HSE06 gives CsNa<sub>2</sub>Bi [Pmmn] (-1.5% uniaxial strain along [010]) a computed band gap of 0.37 eV.
Measurements on unstrained ZrSiO4 (zircon, I41/amd) find a refractive index of 1.96 (at 589 nm, average over directions). HSE06+BSE predicts that zircon-type ZrSiO<sub>4</sub> (+4.5% biaxial strain in the (110) plane, other dimensions held) has a binding energy of the lowest direct exciton of 0.852 eV, an energy of the lowest bright exciton of 5.238 eV and a refractive index at 589 nm with excitons of 2.074.